r2SCAN+rVV10 gives the reaction O-H* + O-Zr(OH)3* → (O)2Zr(OH)2* + H2O (condensation; following O-H* + ZrCl4 → O-ZrCl3* + HCl and then O-ZrCl3* + H2O → O-ZrCl2(OH)* + HCl and then O-ZrCl2(OH)* + H2O → O-ZrCl(OH)2* + HCl and then O-ZrCl(OH)2* + H2O → O-Zr(OH)3* + HCl; the grafted Zr is bonded to one O and one OH of the surface) on amorphous SiO2 with 4.1 OH per nm² (1.45 nm² cell) (remark: may be largely strain; one patch of a glass that a learned potential made) a zero-point vibrational energy correction to the reaction energy with the products separated of -0.11 eV.